{"compound": "MnGa4", "space_group": "Im-3m", "method": "DFT-PBE", "volume per atom [Å3/atom]": 17.7}